rearranged form of amorphous HfO2 with F, then modified (added HF: 6.7 per nm²), recoil ejection of HfF5 from the surface, kick along the outward normal to the group HfF5 as a whole with ligands that it shared with its neighbours, which has 2 Hf-F and 3 F-Hf bonds to the surface and whose Hf lies 1.62 Å below the highest atom, 1.19 nm² cell at 0 K, one trajectory after a recoil of 12.83 eV / r2SCAN molecular dynamics (remark: may be off, as the trajectory didn't conserve energy well; a learned potential made the glass) / rise of the HfF5 (at 148.3 fs) 3.51 Å / rise of the HfF5 (at 172.3 fs) 4.00 Å / rise of the HfF5 (at 197.8 fs) 4.52 Å / rise of the HfF5 (at 223.3 fs) 5.03 Å / rise of the HfF5 (at 248.8 fs) 5.53 Å / rise of the HfF5 (at 274.3 fs) 6.02 Å